DFT results

cadmium tantalum boride (CdTa3B8) (P6/mmm); DFT-r2SCAN (remark: doubtful: it relaxed to a cell whose proportions differ from the given one's by over 8%); formation energy from the elements -0.41 eV/atom
calcium vanadium nitride (Ca3VN3) (Cmcm); rVV10 (remark: doubtful: it includes the strain energy of another functional's geometry); formation energy from the elements -1.23 eV/atom